AuCuRuV in Pmmm, #47 by r2SCAN (remark: doubtful) -> heat of formation -0.04 eV/atom
trigonal BaSi2, under biaxial strain of +0.75% in the (0001) plane by r2SCAN -> (0001) out-of-plane strain -0.492 %
In2Al3As2Sb3 in R3m, -3% biaxial strain in the (0001) plane by SevenNet-0 (machine-learned potential) -> frequency of the lowest Γ-point optical mode (negative values denote imaginary frequencies) 28.52 1/cm
BeTe3Zn2 in P3m1, #156 by r²SCAN+SOC -> calculated band gap Eg 2.01 eV
Cd2GeS4 in I-42m, #121, in the Co2GeS4 lattice by r2SCAN -> average nearest-neighbor distance 2.255 angstrom, mean distance between the cadmium site and the 4 closest atoms 2.429 angstrom
PtSSe3Zr in P3m1, #156, under biaxial strain of +1.5% in the (0001) plane by SCAN+rVV10 -> calculated band gap Eg 0.30 eV
C3Ta3Ti2W in P3m1, #156 by HSE12s+SOC -> density of states within about 0.2 eV of the Fermi energy 0.452 states/eV per atom
RbC in Immm by DD-r²SCANH -> calculated Eg^dir 6.324 eV
CdMg4O6Zn in P-3m1, #164 by HSE06 -> calculated Eg^dir 3.900 eV
HfNi2Si2 in I4/mmm by r²SCAN+rVV10 -> volume 13.2 A^3/atom
CaLaO6Zr2 in R32, #155, in the CaLaTi2O6 lattice by HSE06 -> calculated band gap Eg 0.00 eV
C4GePb5 in I-4m2, #119, ε_biax = +1% in the (001) plane, all other strains zero by PBEsol (remark: without LO-TO splitting) -> top zone-centre optical mode 495 1/cm
Ca2MgN2 in C2/m by r2SCAN -> mean distance between the magnesium site and the 3 closest atoms 2.067 angstrom
IrNbSn in F-43m, #216 by SCAN (remark: doubtful: it includes the strain energy of another functional's geometry) -> heat of formation -0.77 eV/atom
isoferroplatinum (FePt3) by r²SCAN+rVV10 -> density of states within about 0.4 eV of the Fermi energy 0.789 states/eV per atom, spin polarization P close to the Fermi level -31.23 %, maximum local spin moment 3.573 μ_B; vs observed: ordered moment = 3.3 μB (Cu3Au type, for Fe, 0 K, saturation moment)
Hf2PdPt in Amm2, #38 by PBEsol -> Poisson's ratio νH in the Hill approximation 0.373, polycrystalline longitudinal sound velocity 4.028 km/s, shear sound speed (polycrystalline) 1.812 km/s, Debye temperature ΘD from the average sound velocity 231.2 K